BrFNa2 (space group Pmmn) (-0.8% (100) biaxial strain) was studied in PBE, where its maximum distance from Na to its first-shell neighbors equals 2.492 Å and its out-of-plane strain ε_⊥ for the (100) orientation equals 0.369 %.
Within r2SCAN, Na4O8SSe (space group F222) (uniaxially strained by -2.4% along [100]) is found to have a maximum distance from Na to its first-shell neighbors of 2.570 Å and an average lateral strain of 0.715 %.
ordered Na0.5Li0.5MgF3 (space group Amm2) was studied in r2SCAN, where its maximum distance from Na to its first-shell neighbors equals 2.564 Å.
Within PBEsol, ordered Na1.5Li0.5ZnS2 (space group Imm2) (external pressure of 5 GPa) is found to have a maximum distance from Na to its first-shell neighbors of 3.294 Å and a ΔV/V_0 of -10.77 %.
Within PBEsol, Na2Se5Si2 (space group Cmcm) (-1.5% (100) biaxial strain) is found to have a maximum distance from Na to its first-shell neighbors of 3.124 Å and an out-of-plane strain ε_⊥ for the (100) orientation of 1.248 %.
NaAlAsI (space group Fmmm) was studied in PBE, where its maximum distance from Na to its first-shell neighbors equals 3.517 Å.
monoclinic sodium hydroxide (uniaxially strained by -2% along [100]) was studied in PBE, where its maximum distance from Na to its first-shell neighbors equals 2.430 Å and its average lateral strain equals 0.575 %.
Within r2SCAN, Na3Sb (space group Pmm2) (+1.6% uniaxial strain along [010]) is found to have a maximum distance from Na to its first-shell neighbors of 3.715 Å and an average lateral strain of -0.395 %.
ordered Na0.5Li0.5MnS2 (space group Pmm2) was studied in PBE (remark: not the ground state), where its maximum distance from Na to its first-shell neighbors equals 2.864 Å.
Within PBEsol, Ag3Cl5Na2 (space group C2/m) (-2% (100) biaxial strain) is found to have a maximum distance from Na to its first-shell neighbors of 2.810 Å and an out-of-plane strain ε_⊥ for the (100) orientation of 2.559 %.
Within PBEsol, HNaO4SiZn (space group P212121) (+0.75% (100) biaxial strain) is found to have a maximum distance from Na to its first-shell neighbors of 2.802 Å and an out-of-plane strain ε_⊥ for the (100) orientation of -0.523 %.